First-principles data

DD-RSH-CAM predicts that a Li-for-Ga substitution (Li_Ga) in wurtzite gallium mononitride [#186] has an E_ZPL (electron capture, initial charge -1) of 2.07 eV, a relaxation energy for electron capture in charge state -1 of 0.76 eV, an average phonon energy for electron capture in charge state -1 of 55 meV, a HR factor S, lower limit (e⁻ capture, charge state -1) of 13.9, a classical CC-diagram barrier to nonradiative electron trapping by a defect of charge -1 of 0.56 eV and a luminescence band maximum for radiative capture of an electron by the defect with charge -1 of 1.31 eV.